First-principles data

- GaC4N2H4Cl3 (C2/c): r2SCAN and r2SCAN+rVV10 static dielectric constant 4.6
- TiMoTe₃F (No. 156): r2SCAN+rVV10 and HSE06 static dielectric constant 19.5
- Ag₂FeInO₄ (No. 164): r2SCAN+U and HSE06 static dielectric constant 11.9
- Ba₂YGaS₅ (No. 2): r2SCAN and r2SCAN+rVV10 static dielectric constant 11.9